First-principles data

At the ωB97M-V/SMD//B3LYP-D4 with no outer waters level, [Sn(HO₂)₃(OH)₃]2- in aqueous media (octahedral, singlet, ligand bound by 3 O, protonated at O ×3; ligand, in any protonation state: peroxide) shows a lowest Wiberg bond order from Sn to the ligand's O of 0.41, a highest Wiberg bond order from Sn to the ligand's O of 0.47, a lowest Wiberg bond order from Sn to hydroxide of 0.51 and a highest Wiberg bond order from Sn to hydroxide of 0.57.